When Ti/Si-doped Ta2O5 glass (13 cation % Ti and 7 cation % Si) is calculated with r2SCAN+rVV10 (remark: a learned potential made the glass), the mean Born charge (O) is -2.45 e, the mean Born charge (Si) is 4.22 e, the mean Born charge (Ta) is 6.18 e and the mean Born charge (Ti) is 4.95 e.
We ran r2SCAN+rVV10 on amorphous As31Te50Se19 (remark: a learned potential made the glass) and found that its mean Born charge (As) is 1.31 e, its mean Born charge (Se) is -1.44 e and its mean Born charge (Te) is -0.24 e.
When Hf20.4Si9.4Al7.9O43.6N18.7 glass is calculated with r2SCAN+rVV10 (remark: a learned potential made the glass), the mean Born charge (Al) is 2.98 e, the mean Born charge (Hf) is 4.73 e, the mean Born charge (N) is -2.78 e, the mean Born charge (O) is -2.29 e and the mean Born charge (Si) is 3.37 e.
We ran r2SCAN+rVV10 on Al-doped SiO2 glass (8 cation % Al) (remark: a learned potential made the glass; the cells have voids) and found that its mean Born charge (Al) is 2.59 e, its mean Born charge (O) is -1.61 e and its mean Born charge (Si) is 3.20 e.
When amorphous Al71Si15Ca14 oxide is calculated with r2SCAN+rVV10 (remark: a learned potential made the glass), the mean Born charge (Al) is 2.70 e, the mean Born charge (Ca) is 2.37 e, the mean Born charge (O) is -1.80 e and the mean Born charge (Si) is 3.09 e.
We ran r2SCAN+rVV10 on Zr20.8Sc12.8Sr2.9O63.6 glass (remark: a learned potential made the glass) and found that its mean Born charge (O) is -2.53 e, its mean Born charge (Sc) is 3.79 e, its mean Born charge (Sr) is 2.65 e and its mean Born charge (Zr) is 5.04 e.
We ran r2SCAN+rVV10 on amorphous Zr57Al32Nb11 oxide (remark: a learned potential made the glass) and found that its mean Born charge (Al) is 3.08 e, its mean Born charge (Nb) is 5.56 e, its mean Born charge (O) is -2.36 e and its mean Born charge (Zr) is 5.04 e.
We ran r2SCAN+rVV10 on Nb-doped HfO2 glass (6 cation % Nb) (remark: a learned potential made the glass) and found that its mean Born charge (Hf) is 5.08 e, its mean Born charge (Nb) is 5.62 e and its mean Born charge (O) is -2.52 e.
When amorphous Hf58Si27Al15 oxide is calculated with r2SCAN+rVV10 (remark: a learned potential made the glass), the mean Born charge (Al) is 2.92 e, the mean Born charge (Hf) is 4.75 e, the mean Born charge (O) is -2.14 e and the mean Born charge (Si) is 3.47 e.
When germanium-arsenic-tellurium-selenium glass (24 at.% Ge, 31 at.% As, 8 at.% Te and 37 at.% Se) is calculated with r2SCAN+rVV10 (remark: a learned potential made the glass), the mean Born charge (As) is 0.43 e, the mean Born charge (Ge) is 2.11 e, the mean Born charge (Se) is -1.49 e and the mean Born charge (Te) is -0.82 e.
When germanium-sulfur glass (45 at.% Ge and 55 at.% S) is calculated with r2SCAN+rVV10 (remark: a learned potential made the glass), the mean Born charge (Ge) is 2.33 e and the mean Born charge (S) is -1.90 e.
When B-doped SiO2 glass (19 cation % B) is calculated with r2SCAN+rVV10 (remark: a learned potential made the glass; the cells have voids), the mean Born charge (B) is 2.16 e, the mean Born charge (O) is -1.57 e and the mean Born charge (Si) is 3.19 e.